compound & case & functional & minimum Ta-Mo internuclear distance [Å] & net Bader charge of the Ta solute atom [e] & extra boundary-normal displacement of the grains compared with the clean boundary (positive = expansion) [Å] \\
\hline
Ta at the Σ9 (221)[1-10] symmetric tilt grain boundary in bcc Mo & substituting for Mo, 1.12 solute atoms per nm² & r2SCAN & 2.75 & 0.77 & 0.00 \\